Compound & Symmetry & System & Method & Remark & Result \\
\hline
triclinic Al₃Sc₆In₂GaN₁₂ & P1̄ & - & PBEsol & - & hole mass (harmonic mean over directions) 0.695 m_e; energy of mixing from AlSc2InN4 and AlSc2GaN4 in the P2/m structure 6.272 meV/atom \\
monoclinic Hf₂Zr₃S₇Se₃ & Cm & - & r2SCAN+rVV10 & - & hole mass (harmonic mean over directions) 0.337 m_e \\
rhombohedral CaPS₃ & R3̄ & 2D sheet, 2-layer & r2SCAN+D3(BJ) & - & hole mass (harmonic mean over directions) 2.396 m_e \\
Rb2TeBr3ClI2 & Cm & - & AM05 & - & hole mass (harmonic mean over directions) 1.232 m_e \\
monoclinic Cs₄Co₂Se₃SF₂ & Cm & - & HSE06 & doubtful & hole mass (harmonic mean over directions) 1.339 m_e \\
monoclinic Lu₄SO₇ & Cm & - & HSE06 & doubtful & hole mass (harmonic mean over directions) 2.771 m_e \\
NiO2 & P63mc & - & optPBE-vdW & - & hole mass (harmonic mean over directions) 3.892 m_e \\
SnTeO5 & C2/c & - & PBEsol & doubtful & hole mass (harmonic mean over directions) 3.010 m_e \\
monoclinic GaCl & C2/m & 2D sheet, 2-layer & LDA & - & hole mass (harmonic mean over directions) 0.101 m_e \\
CaCu3Si2Ge2O12 & C2/m & - & r²SCAN & doubtful & hole mass (harmonic mean over directions) 4.831 m_e \\
monoclinic Ca₂Li₈As₃P & Pm & - & PBEsol & - & hole mass (harmonic mean over directions) 0.336 m_e; energy of mixing from CaLi4P2 and CaLi4As2 in the R-3m structure 1.756 meV/atom \\
monoclinic Na₂LaSbS₄ & P2/m & - & TASK & - & hole mass (harmonic mean over directions) 0.634 m_e \\